Relaxed structures from a DFT study of these cases, among others:
- the reaction O(surface) + 2 HCl(g) → 2 Cl(surface) + H2O(g) on initially bare α-quartz SiO2(0001), closed by siloxane bridges, after replacing 0.7 O per nm² by 2 Cl each
- the reaction O(surface) + Cl2(g) → 2 Cl(surface) + 1/2 O2(g) on initially bare α-quartz SiO2(0001), closed by siloxane bridges, after replacing 0.7 O per nm² by 2 Cl each
- the reaction O(surface) + 2 HCl(g) → 2 Cl(surface) + H2O(g) on initially bare α-quartz SiO2(0001), closed by siloxane bridges, after replacing 1.4 O per nm² by 2 Cl each
- the reaction O(surface) + Cl2(g) → 2 Cl(surface) + 1/2 O2(g) on initially bare α-quartz SiO2(0001), closed by siloxane bridges, after replacing 1.4 O per nm² by 2 Cl each
- the reaction O(surface) + 2 HCl(g) → 2 Cl(surface) + H2O(g) on initially bare α-quartz SiO2(0001), closed by siloxane bridges, after replacing 2.8 O per nm² by 2 Cl each
- the reaction O(surface) + Cl2(g) → 2 Cl(surface) + 1/2 O2(g) on initially bare α-quartz SiO2(0001), closed by siloxane bridges, after replacing 2.8 O per nm² by 2 Cl each
- the removal of one surface atom as SiCl4(g) on initially bare α-quartz SiO2(0001), closed by siloxane bridges, after replacing 2.8 O per nm² by 2 Cl each
- the reaction O(surface) + 2 HCl(g) → 2 Cl(surface) + H2O(g) on initially bare α-quartz SiO2(0001), closed by siloxane bridges, after replacing 3.5 O per nm² by 2 Cl each

They can include metastable forms and reference structures, such as a clean host or a free molecule. Learned potentials proposed many of the starting structures, and made any amorphous part.

The surface at one coverage (Cl2H14O76Si35), relaxed in r2SCAN+rVV10 with the first 56 atoms held:
127
Lattice="12.8783 0 0 -6.4392 11.153 0 0 0 27" pbc="T T F"
O 4.898 0.035 2
H 0.004 0.703 2.009
O 0.299 1.628 2
H 8.283 2.296 2.009
O 8.578 3.221 2
H 3.683 3.89 2.009
O 3.978 4.815 2
H -0.916 5.483 2.009
O -0.621 6.408 2
H 7.363 7.076 2.009
O 7.658 8.001 2
H 2.764 8.669 2.009
O 3.058 9.595 2
H -1.836 10.263 2.009
H 6.634 0.006 2.192
H 2.035 1.599 2.192
H 10.314 3.192 2.192
H 5.714 4.786 2.192
H 1.115 6.379 2.192
H -3.484 7.972 2.192
H 4.794 9.565 2.192
O 7.541 0.274 2.441
O 2.942 1.867 2.441
O -1.658 3.46 2.441
O 6.621 5.053 2.441
O 2.022 6.647 2.441
O -2.578 8.24 2.441
O 5.701 9.833 2.441
Si 4.106 0.968 3.098
Si -0.493 2.562 3.098
Si 7.786 4.155 3.098
Si 3.187 5.748 3.098
Si -1.413 7.341 3.098
Si 6.866 8.935 3.098
Si 2.267 10.528 3.098
O 9.677 0.513 3.697
O 5.077 2.107 3.697
O 0.478 3.7 3.697
O 8.757 5.293 3.697
O 4.157 6.887 3.697
O -0.442 8.48 3.697
O -5.042 10.073 3.697
O -0.869 1.538 4.291
O 7.41 3.131 4.291
O 2.81 4.724 4.291
O -1.789 6.317 4.291
O 6.49 7.911 4.291
O 1.891 9.504 4.291
O -2.709 11.097 4.291
Si 10.744 0.739 4.89
Si 6.144 2.333 4.89
Si 1.545 3.926 4.89
Si -3.054 5.519 4.89
Si 5.225 7.113 4.89
Si 0.625 8.706 4.89
Si -3.974 10.299 4.89
O 6.497 0.857 5.429
O 10.222 4.062 5.44
O 5.753 5.667 5.393
O 1.943 2.485 5.485
O 1.019 7.269 5.499
O -3.612 8.839 5.465
O 4.676 10.43 5.459
O 10.124 1.575 6.125
O 0.902 4.788 6.106
O -3.654 6.344 6.137
O 4.63 7.923 6.144
O -0.003 9.534 6.119
O -4.55 11.148 6.138
O 5.697 3.153 6.189
Si 5.519 4.679 6.637
Si 1.858 1.487 6.746
Si 10.087 3.079 6.704
Si -3.703 7.843 6.727
Si 4.594 9.433 6.721
Si -0.031 11.031 6.702
Si 0.86 6.269 6.753
Cl 3.635 4.694 7.263
O 8.742 3.244 7.614
O 7.659 0.239 7.658
O 0.529 1.591 7.676
O 3.084 1.845 7.742
O -1.565 3.415 7.698
O -0.471 6.345 7.683
O 7.853 7.9 7.669
O -2.478 8.231 7.706
O 3.277 9.506 7.668
O 5.833 9.819 7.684
O -1.341 11.13 7.658
O 2.026 6.661 7.812
O 6.433 5.14 7.86
Si 8.679 3.067 9.242
Si 7.779 0.332 9.271
Si 0.45 1.448 9.302
Si -1.459 3.505 9.312
Si -0.501 6.215 9.317
Si 7.775 7.77 9.297
Si -2.373 8.291 9.323
Si 3.211 9.392 9.297
Si 5.939 9.892 9.302
Si -1.397 11.002 9.288
Si 3.183 1.962 9.357
Si 2.227 6.685 9.421
Si 6.689 5.097 9.453
O 8.796 1.511 9.641
O -0.431 4.66 9.727
O -1.353 9.456 9.733
O -5.913 11.048 9.719
O 7.308 3.658 9.822
O 7.785 6.231 9.761
O 3.261 7.858 9.777
O 6.438 8.462 9.839
O 1.871 10.077 9.836
O 3.716 0.529 9.869
O 6.326 0.605 9.907
O -0.911 2.091 9.852
O 4.174 3.115 9.865
O 9.952 3.806 9.907
O -1.853 6.87 9.867
O -3.838 8.536 9.941
O 4.48 10.17 9.92
O 1.709 2.215 9.958
O 0.748 6.966 10.007
O 2.746 5.314 10.075
O 5.364 5.371 10.315
Si 4.028 4.529 10.636
Cl 3.839 4.24 12.619

The surface at one coverage (Cl2H14O76Si35), relaxed in r2SCAN+rVV10 with the first 56 atoms held:
127
Lattice="12.8783 0 0 -6.4392 11.153 0 0 0 27" pbc="T T F"
O 4.898 0.035 2
H 0.004 0.703 2.009
O 0.299 1.628 2
H 8.283 2.296 2.009
O 8.578 3.221 2
H 3.683 3.89 2.009
O 3.978 4.815 2
H -0.916 5.483 2.009
O -0.621 6.408 2
H 7.363 7.076 2.009
O 7.658 8.001 2
H 2.764 8.669 2.009
O 3.058 9.595 2
H -1.836 10.263 2.009
H 6.634 0.006 2.192
H 2.035 1.599 2.192
H 10.314 3.192 2.192
H 5.714 4.786 2.192
H 1.115 6.379 2.192
H -3.484 7.972 2.192
H 4.794 9.565 2.192
O 7.541 0.274 2.441
O 2.942 1.867 2.441
O -1.658 3.46 2.441
O 6.621 5.053 2.441
O 2.022 6.647 2.441
O -2.578 8.24 2.441
O 5.701 9.833 2.441
Si 4.106 0.968 3.098
Si -0.493 2.562 3.098
Si 7.786 4.155 3.098
Si 3.187 5.748 3.098
Si -1.413 7.341 3.098
Si 6.866 8.935 3.098
Si 2.267 10.528 3.098
O 9.677 0.513 3.697
O 5.077 2.107 3.697
O 0.478 3.7 3.697
O 8.757 5.293 3.697
O 4.157 6.887 3.697
O -0.442 8.48 3.697
O -5.042 10.073 3.697
O -0.869 1.538 4.291
O 7.41 3.131 4.291
O 2.81 4.724 4.291
O -1.789 6.317 4.291
O 6.49 7.911 4.291
O 1.891 9.504 4.291
O -2.709 11.097 4.291
Si 10.744 0.739 4.89
Si 6.144 2.333 4.89
Si 1.545 3.926 4.89
Si -3.054 5.519 4.89
Si 5.225 7.113 4.89
Si 0.625 8.706 4.89
Si -3.974 10.299 4.89
O 1.031 7.255 5.443
O 6.604 0.919 5.537
O 1.976 2.508 5.504
O 5.639 5.687 5.493
O -3.465 8.919 5.545
O 5.025 10.534 5.508
O 10.224 4.128 5.553
O 8.944 6.464 5.945
O 1.831 0.017 6.089
O 10.071 1.571 6.083
O 5.57 3.195 6.129
O 0.917 4.779 6.12
O 4.604 8.047 6.061
O -0.002 9.534 6.107
Si -4.349 7.948 6.502
Si 5.503 9.33 6.512
O 7.037 8.688 6.574
Si 1.875 1.484 6.74
Si 10.104 3.042 6.734
Si 5.566 4.682 6.747
Si 0.902 6.28 6.712
Si 0.101 11.004 6.746
O -0.436 6.469 7.638
O 0.568 1.575 7.695
O 3.134 1.756 7.718
O 8.787 3.155 7.667
O -1.511 3.314 7.693
O 4.249 4.767 7.688
O 6.799 5.084 7.723
O 2.156 6.625 7.68
O -1.194 11.129 7.71
O 1.411 11.115 7.708
O 5.168 9.83 8.013
O -3.926 7.967 8.066
Si 8 0.148 9.321
Si 0.505 1.369 9.314
Si 3.276 1.844 9.334
Si 8.773 2.987 9.293
Si -1.362 3.483 9.297
Si 4.183 4.608 9.313
Si 6.93 5.101 9.349
Si -0.465 6.268 9.262
Si 2.301 6.687 9.291
Si -1.263 10.885 9.315
Si 8.224 7.754 9.497
Si 5.904 9.732 9.455
O -0.355 4.692 9.597
O 6.743 8.37 9.556
O 8.9 1.43 9.666
O 4.252 3.055 9.725
O -1.363 9.324 9.665
O -5.953 10.956 9.663
O 7.421 3.642 9.848
O 2.805 5.246 9.822
O 8.025 6.18 9.796
O 3.393 7.766 9.754
O 3.888 0.473 9.91
O -0.792 2.104 9.902
O 10.053 3.748 9.922
O 0.837 6.997 9.903
O 6.525 0.351 9.951
O 1.814 2.039 9.978
O 5.46 5.36 9.966
O -1.784 6.827 9.977
O 2.213 10.02 10.003
Si -2.1 8.271 10.634
O -3.707 8.429 10.621
O 4.783 9.79 10.613
Si 3.333 9.097 10.668
Cl -1.416 8.434 12.52
Cl 2.847 8.674 12.576

The surface at one coverage (Cl4H14O75Si35), relaxed in r2SCAN+rVV10 with the first 56 atoms held:
128
Lattice="12.8783 0 0 -6.4392 11.153 0 0 0 27" pbc="T T F"
O 4.898 0.035 2
H 0.004 0.703 2.009
O 0.299 1.628 2
H 8.283 2.296 2.009
O 8.578 3.221 2
H 3.683 3.89 2.009
O 3.978 4.815 2
H -0.916 5.483 2.009
O -0.621 6.408 2
H 7.363 7.076 2.009
O 7.658 8.001 2
H 2.764 8.669 2.009
O 3.058 9.595 2
H -1.836 10.263 2.009
H 6.634 0.006 2.192
H 2.035 1.599 2.192
H 10.314 3.192 2.192
H 5.714 4.786 2.192
H 1.115 6.379 2.192
H -3.484 7.972 2.192
H 4.794 9.565 2.192
O 7.541 0.274 2.441
O 2.942 1.867 2.441
O -1.658 3.46 2.441
O 6.621 5.053 2.441
O 2.022 6.647 2.441
O -2.578 8.24 2.441
O 5.701 9.833 2.441
Si 4.106 0.968 3.098
Si -0.493 2.562 3.098
Si 7.786 4.155 3.098
Si 3.187 5.748 3.098
Si -1.413 7.341 3.098
Si 6.866 8.935 3.098
Si 2.267 10.528 3.098
O 9.677 0.513 3.697
O 5.077 2.107 3.697
O 0.478 3.7 3.697
O 8.757 5.293 3.697
O 4.157 6.887 3.697
O -0.442 8.48 3.697
O -5.042 10.073 3.697
O -0.869 1.538 4.291
O 7.41 3.131 4.291
O 2.81 4.724 4.291
O -1.789 6.317 4.291
O 6.49 7.911 4.291
O 1.891 9.504 4.291
O -2.709 11.097 4.291
Si 10.744 0.739 4.89
Si 6.144 2.333 4.89
Si 1.545 3.926 4.89
Si -3.054 5.519 4.89
Si 5.225 7.113 4.89
Si 0.625 8.706 4.89
Si -3.974 10.299 4.89
O 10.279 3.999 5.185
O 6.67 0.892 5.398
O 4.765 10.44 5.42
O 1.875 2.481 5.503
O 1.018 7.263 5.467
O 5.75 5.747 5.61
O -3.692 8.853 5.585
O 1.75 0.029 6.087
O 5.537 3.192 6.119
O 0.952 4.781 6.129
O 4.505 7.974 6.065
O -0.031 9.52 6.101
O 10.294 1.534 6.19
O -3.565 6.314 6.195
Si 10.081 3.091 6.481
Si -0.145 11.033 6.588
Si 1.562 1.499 6.75
Si 0.951 6.272 6.734
Si 4.554 9.465 6.682
Si 5.689 4.657 6.811
Si -3.697 7.81 6.833
O 8.574 3.031 7.021
Cl 4.441 0.193 7.231
O 0.131 1.628 7.553
O -1.824 3.794 7.552
O 3.227 9.849 7.553
O -0.338 6.394 7.716
O 2.226 6.634 7.662
O 5.793 9.607 7.716
O 6.953 4.701 7.839
O 4.46 4.895 7.815
O 7.896 7.672 7.835
O -2.487 8.281 7.804
O 7.219 0.115 7.856
O 2.61 1.936 7.911
Si 7.969 3.581 8.401
Si -2.092 3.852 9.145
Si -0.149 1.644 9.183
O 7.283 2.368 9.213
Si 2.264 6.995 9.247
Si 2.933 9.852 9.17
Si 7.331 0.76 9.329
O 9.193 4.092 9.343
Si -0.427 6.338 9.348
Si 5.809 9.806 9.326
Si 4.172 4.947 9.406
Si -2.355 8.483 9.414
Si 2.616 2.362 9.47
Si 7.793 7.601 9.468
O 2.005 8.569 9.491
O 11.372 2.419 9.637
O 12.686 0.137 9.706
O 3.002 3.898 9.677
O 8.731 0.066 9.78
O -1.323 5.086 9.816
O 3.682 6.45 9.787
O -1.022 7.734 9.895
O 4.332 9.579 9.924
O -2.376 10.018 9.858
O 1.09 2.296 9.982
O 1.054 6.195 9.964
O 6.843 8.785 9.986
O 7.231 6.228 10.066
O -3.618 7.762 10.101
O 6.132 0.372 10.32
O 3.659 1.423 10.263
O 5.376 4.547 10.405
Si 4.572 0.161 10.664
Si 6.449 5.435 11.221
Cl 7.668 4.194 12.24
Cl 5.575 6.703 12.526
Cl -2.034 11.007 12.651

The surface at one coverage (Cl4H14O75Si35), relaxed in r2SCAN+rVV10 with the first 56 atoms held:
128
Lattice="12.8783 0 0 -6.4392 11.153 0 0 0 27" pbc="T T F"
O 4.898 0.035 2
H 0.004 0.703 2.009
O 0.299 1.628 2
H 8.283 2.296 2.009
O 8.578 3.221 2
H 3.683 3.89 2.009
O 3.978 4.815 2
H -0.916 5.483 2.009
O -0.621 6.408 2
H 7.363 7.076 2.009
O 7.658 8.001 2
H 2.764 8.669 2.009
O 3.058 9.595 2
H -1.836 10.263 2.009
H 6.634 0.006 2.192
H 2.035 1.599 2.192
H 10.314 3.192 2.192
H 5.714 4.786 2.192
H 1.115 6.379 2.192
H -3.484 7.972 2.192
H 4.794 9.565 2.192
O 7.541 0.274 2.441
O 2.942 1.867 2.441
O -1.658 3.46 2.441
O 6.621 5.053 2.441
O 2.022 6.647 2.441
O -2.578 8.24 2.441
O 5.701 9.833 2.441
Si 4.106 0.968 3.098
Si -0.493 2.562 3.098
Si 7.786 4.155 3.098
Si 3.187 5.748 3.098
Si -1.413 7.341 3.098
Si 6.866 8.935 3.098
Si 2.267 10.528 3.098
O 9.677 0.513 3.697
O 5.077 2.107 3.697
O 0.478 3.7 3.697
O 8.757 5.293 3.697
O 4.157 6.887 3.697
O -0.442 8.48 3.697
O -5.042 10.073 3.697
O -0.869 1.538 4.291
O 7.41 3.131 4.291
O 2.81 4.724 4.291
O -1.789 6.317 4.291
O 6.49 7.911 4.291
O 1.891 9.504 4.291
O -2.709 11.097 4.291
Si 10.744 0.739 4.89
Si 6.144 2.333 4.89
Si 1.545 3.926 4.89
Si -3.054 5.519 4.89
Si 5.225 7.113 4.89
Si 0.625 8.706 4.89
Si -3.974 10.299 4.89
O -3.712 8.787 5.338
O 2.086 2.498 5.445
O 0.955 7.22 5.424
O 4.755 10.461 5.445
O 6.405 0.862 5.49
O 10.451 4.15 5.53
O 5.792 5.759 5.585
O 4.468 7.962 6.045
O 10.052 1.589 6.062
O 5.522 3.222 6.103
O 9.116 6.319 6.11
O 0.977 4.76 6.162
O 0.161 9.543 6.182
O -4.513 11.122 6.165
Si 1.682 1.486 6.636
Si -3.679 7.838 6.629
Si 10.106 3.069 6.691
Si 0.865 6.277 6.735
Si 4.55 9.44 6.67
Si 5.585 4.69 6.785
Si -0.122 11.021 6.752
O 0.112 1.677 6.971
O 8.649 3.426 7.227
O -2.258 8.218 7.27
O 4.242 5.043 7.597
O -0.48 6.331 7.644
O 5.846 9.57 7.624
O 3.271 9.821 7.601
O -1.499 10.78 7.596
O 2.026 6.841 7.721
O 7.359 0.467 7.808
O 8.106 8.098 7.796
O 2.472 1.778 8.025
O 11.068 2.995 8.01
O 6.668 4.725 7.988
Si -1.879 9.382 8.334
Si -0.609 1.985 8.391
Si 7.924 3.908 8.576
O 2.313 4.236 9.028
O 11.893 0.575 9.065
Si 3.748 4.973 9.127
Si -0.653 6.961 9.147
Si 5.803 10.15 9.135
O -0.712 8.608 9.15
Si 3.086 9.898 9.233
Si 7.599 0.942 9.325
Si 2.008 2.683 9.299
Si 2.077 7.145 9.325
Si -4.509 8.71 9.295
O -3.181 9.641 9.255
O 7.626 2.558 9.435
O 0.408 2.636 9.46
O 8.775 4.916 9.483
O 8.979 0.191 9.725
O 2.098 8.716 9.669
O -1.961 6.343 9.83
O 3.447 6.418 9.801
O 7.179 9.675 9.812
O 4.52 9.566 9.921
O 0.696 6.588 9.975
O 4.671 4.075 10.13
O 6.399 0.415 10.277
O 8.558 7.45 10.291
Si -3.453 6.082 10.374
O 2.85 2.226 10.607
Si 4.052 3.096 11.287
Si 5.898 0.679 11.789
O 5.185 2.123 11.865
Cl 9.492 5.492 12.3
Cl -1.838 10.376 12.307
Cl 3.317 4.216 12.798
Cl 7.48 0.7 13.045

The surface at one coverage (Cl8H14O73Si35), relaxed in r2SCAN+rVV10 with the first 56 atoms held:
130
Lattice="12.8783 0 0 -6.4392 11.153 0 0 0 27" pbc="T T F"
O 4.898 0.035 2
H 0.004 0.703 2.009
O 0.299 1.628 2
H 8.283 2.296 2.009
O 8.578 3.221 2
H 3.683 3.89 2.009
O 3.978 4.815 2
H -0.916 5.483 2.009
O -0.621 6.408 2
H 7.363 7.076 2.009
O 7.658 8.001 2
H 2.764 8.669 2.009
O 3.058 9.595 2
H -1.836 10.263 2.009
H 6.634 0.006 2.192
H 2.035 1.599 2.192
H 10.314 3.192 2.192
H 5.714 4.786 2.192
H 1.115 6.379 2.192
H -3.484 7.972 2.192
H 4.794 9.565 2.192
O 7.541 0.274 2.441
O 2.942 1.867 2.441
O -1.658 3.46 2.441
O 6.621 5.053 2.441
O 2.022 6.647 2.441
O -2.578 8.24 2.441
O 5.701 9.833 2.441
Si 4.106 0.968 3.098
Si -0.493 2.562 3.098
Si 7.786 4.155 3.098
Si 3.187 5.748 3.098
Si -1.413 7.341 3.098
Si 6.866 8.935 3.098
Si 2.267 10.528 3.098
O 9.677 0.513 3.697
O 5.077 2.107 3.697
O 0.478 3.7 3.697
O 8.757 5.293 3.697
O 4.157 6.887 3.697
O -0.442 8.48 3.697
O -5.042 10.073 3.697
O -0.869 1.538 4.291
O 7.41 3.131 4.291
O 2.81 4.724 4.291
O -1.789 6.317 4.291
O 6.49 7.911 4.291
O 1.891 9.504 4.291
O -2.709 11.097 4.291
Si 10.744 0.739 4.89
Si 6.144 2.333 4.89
Si 1.545 3.926 4.89
Si -3.054 5.519 4.89
Si 5.225 7.113 4.89
Si 0.625 8.706 4.89
Si -3.974 10.299 4.89
O 10.311 4.011 5.189
O 4.732 10.439 5.441
O 6.618 0.898 5.457
O 1.889 2.474 5.48
O 0.935 7.253 5.479
O 5.817 5.77 5.605
O -3.659 8.852 5.572
O 1.76 0.019 6.085
O 5.604 3.23 6.141
O 0.865 4.757 6.093
O 4.51 7.97 6.067
O 0.024 9.544 6.125
O 10.238 1.533 6.169
O -3.579 6.299 6.19
Si 10.11 3.094 6.478
Si 1.6 1.491 6.73
Si 1.012 6.235 6.715
Si 4.519 9.454 6.696
Si -0.183 11.035 6.655
Si 5.778 4.698 6.829
Si -3.627 7.803 6.807
O 8.613 3.138 7.043
Cl 4.374 0.083 7.283
O 2.476 6.503 7.323
O -1.724 3.693 7.541
O 0.185 1.55 7.554
O 3.18 9.777 7.582
O -2.331 8.172 7.712
O 5.76 9.628 7.719
O 4.524 4.971 7.78
O 7.994 7.719 7.843
O 2.653 1.996 7.87
O 7.005 4.792 7.915
O -0.056 6.387 7.918
O 7.112 0.179 7.962
Si 8.062 3.684 8.449
Si 3.237 5.624 8.429
O 2.22 4.43 8.841
Si -1.934 3.659 9.144
Si -0.048 1.517 9.187
O 7.332 2.486 9.238
Si 2.461 2.878 9.21
Si 2.941 9.941 9.197
Si -2.174 8.403 9.312
Si 5.821 9.767 9.332
Si 7.408 0.89 9.379
O 9.374 4.064 9.368
Si -0.315 6.136 9.505
Si 7.936 7.774 9.473
O 11.381 2.149 9.576
O 0.084 0.006 9.714
O 8.866 0.25 9.677
O 3.522 6.588 9.696
O 1.959 8.764 9.734
O -1.263 9.661 9.713
O -0.866 4.652 9.81
O 1.124 2.349 9.938
O -1.512 7.101 9.962
O 6.62 8.534 9.954
O -3.641 8.607 9.951
O 4.345 9.722 9.953
O 7.945 6.335 10.222
Cl 4.113 2.796 10.351
O 0.986 6.446 10.406
Si 2.315 7.361 10.482
O 6.4 0.549 10.593
Si -0.963 10.478 11.073
Si 7.97 5.877 11.778
Cl -2.679 11.077 11.949
Cl 6.824 4.223 11.96
Cl -3.028 5.457 12.39
Cl 2.934 7.593 12.381
Cl 0.009 9.337 12.43
Cl 7.229 7.347 12.955

The surface at one coverage (Cl8H14O73Si35), relaxed in r2SCAN+rVV10 with the first 56 atoms held:
130
Lattice="12.8783 0 0 -6.4392 11.153 0 0 0 27" pbc="T T F"
O 4.898 0.035 2
H 0.004 0.703 2.009
O 0.299 1.628 2
H 8.283 2.296 2.009
O 8.578 3.221 2
H 3.683 3.89 2.009
O 3.978 4.815 2
H -0.916 5.483 2.009
O -0.621 6.408 2
H 7.363 7.076 2.009
O 7.658 8.001 2
H 2.764 8.669 2.009
O 3.058 9.595 2
H -1.836 10.263 2.009
H 6.634 0.006 2.192
H 2.035 1.599 2.192
H 10.314 3.192 2.192
H 5.714 4.786 2.192
H 1.115 6.379 2.192
H -3.484 7.972 2.192
H 4.794 9.565 2.192
O 7.541 0.274 2.441
O 2.942 1.867 2.441
O -1.658 3.46 2.441
O 6.621 5.053 2.441
O 2.022 6.647 2.441
O -2.578 8.24 2.441
O 5.701 9.833 2.441
Si 4.106 0.968 3.098
Si -0.493 2.562 3.098
Si 7.786 4.155 3.098
Si 3.187 5.748 3.098
Si -1.413 7.341 3.098
Si 6.866 8.935 3.098
Si 2.267 10.528 3.098
O 9.677 0.513 3.697
O 5.077 2.107 3.697
O 0.478 3.7 3.697
O 8.757 5.293 3.697
O 4.157 6.887 3.697
O -0.442 8.48 3.697
O -5.042 10.073 3.697
O -0.869 1.538 4.291
O 7.41 3.131 4.291
O 2.81 4.724 4.291
O -1.789 6.317 4.291
O 6.49 7.911 4.291
O 1.891 9.504 4.291
O -2.709 11.097 4.291
Si 10.744 0.739 4.89
Si 6.144 2.333 4.89
Si 1.545 3.926 4.89
Si -3.054 5.519 4.89
Si 5.225 7.113 4.89
Si 0.625 8.706 4.89
Si -3.974 10.299 4.89
O -3.725 8.78 5.325
O 2.114 2.497 5.415
O 1.012 7.223 5.398
O 4.757 10.448 5.397
O 6.416 0.864 5.503
O 10.429 4.146 5.541
O 5.697 5.743 5.623
O 10.081 1.579 6.085
O 5.516 3.211 6.112
O 9.076 6.306 6.094
O 4.534 7.985 6.079
O 0.986 4.745 6.167
O 0.142 9.534 6.18
O -4.494 11.121 6.169
Si 1.732 1.496 6.62
Si -3.733 7.824 6.61
Si 10.131 3.062 6.712
Si 0.901 6.276 6.699
Si 4.577 9.482 6.665
Si -0.191 11.007 6.747
Si 5.57 4.666 6.829
O 0.163 1.684 6.952
O 8.694 3.357 7.318
O -2.313 8.171 7.264
O -1.616 10.752 7.505
O -0.465 6.375 7.554
O 3.267 9.841 7.563
O 5.848 9.757 7.624
O 2.075 6.762 7.707
O 4.283 4.905 7.792
O 8.04 8.106 7.761
O 7.195 0.416 7.902
O 6.758 4.759 7.92
O 2.572 1.812 7.975
O -1.742 3.039 7.995
Si -1.935 9.365 8.288
Si -0.482 2.114 8.375
Si 7.912 3.88 8.619
Si -0.67 6.987 9.052
O -0.713 8.635 9.063
O 12.145 0.742 9.2
O 0.584 2.979 9.23
O -3.211 9.595 9.249
Si 3.079 9.922 9.192
Si 5.844 10.278 9.158
Si 2.074 7.106 9.302
Si -4.551 8.675 9.276
Si 7.514 0.922 9.393
Si 2.126 2.487 9.391
O 7.487 2.538 9.438
Si 4.026 4.946 9.394
O 8.751 4.826 9.611
O 2.151 8.685 9.622
O 8.943 0.206 9.677
O 3.018 3.751 9.741
O -2 6.343 9.655
O 7.149 9.623 9.83
O 3.364 6.341 9.881
O 0.657 6.592 9.906
O 4.523 9.719 9.895
O 8.53 7.396 10.239
O 5.343 4.756 10.332
Si -3.424 6.072 10.35
O 6.44 0.38 10.489
Cl 2.288 1.153 10.889
Si 5.513 4.968 11.934
Si -0.023 11.053 12.037
Cl -0.354 9.063 12.184
Cl -3.089 5.674 12.295
Cl 6.006 6.891 12.31
Cl 6.971 3.734 12.576
Cl 8.203 0.322 12.904
Cl 3.788 4.524 12.899
Cl 4.944 0.852 13.034

The surface at one coverage (Cl8H14O73Si35), relaxed in r2SCAN+rVV10 with the first 56 atoms held:
130
Lattice="12.8783 0 0 -6.4392 11.153 0 0 0 27" pbc="T T F"
O 4.898 0.035 2
H 0.004 0.703 2.009
O 0.299 1.628 2
H 8.283 2.296 2.009
O 8.578 3.221 2
H 3.683 3.89 2.009
O 3.978 4.815 2
H -0.916 5.483 2.009
O -0.621 6.408 2
H 7.363 7.076 2.009
O 7.658 8.001 2
H 2.764 8.669 2.009
O 3.058 9.595 2
H -1.836 10.263 2.009
H 6.634 0.006 2.192
H 2.035 1.599 2.192
H 10.314 3.192 2.192
H 5.714 4.786 2.192
H 1.115 6.379 2.192
H -3.484 7.972 2.192
H 4.794 9.565 2.192
O 7.541 0.274 2.441
O 2.942 1.867 2.441
O -1.658 3.46 2.441
O 6.621 5.053 2.441
O 2.022 6.647 2.441
O -2.578 8.24 2.441
O 5.701 9.833 2.441
Si 4.106 0.968 3.098
Si -0.493 2.562 3.098
Si 7.786 4.155 3.098
Si 3.187 5.748 3.098
Si -1.413 7.341 3.098
Si 6.866 8.935 3.098
Si 2.267 10.528 3.098
O 9.677 0.513 3.697
O 5.077 2.107 3.697
O 0.478 3.7 3.697
O 8.757 5.293 3.697
O 4.157 6.887 3.697
O -0.442 8.48 3.697
O -5.042 10.073 3.697
O -0.869 1.538 4.291
O 7.41 3.131 4.291
O 2.81 4.724 4.291
O -1.789 6.317 4.291
O 6.49 7.911 4.291
O 1.891 9.504 4.291
O -2.709 11.097 4.291
Si 10.744 0.739 4.89
Si 6.144 2.333 4.89
Si 1.545 3.926 4.89
Si -3.054 5.519 4.89
Si 5.225 7.113 4.89
Si 0.625 8.706 4.89
Si -3.974 10.299 4.89
O 2.033 2.479 5.379
O 10.313 4.076 5.387
O 5.655 5.673 5.446
O 6.681 0.925 5.454
O 4.841 10.508 5.545
O 1.128 7.32 5.583
O -3.453 8.913 5.576
O 10.017 1.551 6.072
O 5.431 3.143 6.09
O 0.867 4.732 6.096
O 9.149 6.367 6.101
O 4.541 7.986 6.094
O -0.097 9.576 6.065
O -4.66 11.13 6.09
Si 1.742 1.493 6.612
Si 9.991 3.065 6.589
Si 5.367 4.65 6.654
Si 0.81 6.213 6.733
Si -0.096 11.074 6.674
Si -3.721 7.848 6.783
Si 4.542 9.473 6.764
O 0.282 1.717 7.249
O 8.534 3.306 7.212
O 4.942 0.341 7.347
O -0.672 6.411 7.308
O 3.937 4.862 7.353
O 7.758 8.195 7.495
O 3.153 9.902 7.474
O 2.866 1.82 7.711
O -1.749 3.312 7.695
O 6.546 4.907 7.72
O 7.414 0.09 7.85
O 1.838 6.26 7.982
O -2.64 7.882 7.991
O 5.622 9.54 7.958
Si -0.533 2.514 8.379
Si 7.794 4.131 8.371
Si 4.131 1.163 8.47
Si 3.105 5.475 8.604
Si -1.38 7.072 8.597
Si 2.267 10.663 8.596
Si 6.882 8.847 8.688
O 0.359 3.615 9.144
O 8.761 5.22 9.057
O 4.87 2.402 9.218
O 9.342 0.804 9.337
O -0.396 8.152 9.284
O 3.984 6.611 9.351
O 3.594 0.049 9.525
O 11.788 1.465 9.48
O 7.302 3.093 9.519
O -5.24 10.075 9.472
O 2.749 4.251 9.631
O 6.412 7.588 9.633
O -1.739 5.889 9.661
O 1.832 9.547 9.684
Si 2.128 0.042 10.219
O 1.708 1.632 10.152
Si 10.362 1.701 10.213
Si 1.567 3.262 10.163
Si 5.837 3.288 10.183
O 10.141 3.322 10.236
Si 9.924 4.935 10.153
Si 5.337 6.517 10.238
O 5.653 4.909 10.259
Si 0.618 8.753 10.382
Cl 1.371 7.239 11.49
Cl -0.397 10.035 11.577
Cl 9.334 5.555 11.985
Cl 10.372 1.029 12.11
Cl 5.714 2.556 12.053
Cl 1.143 3.755 12.075
Cl 5.027 7.068 12.157
Cl -4.203 10.66 12.16
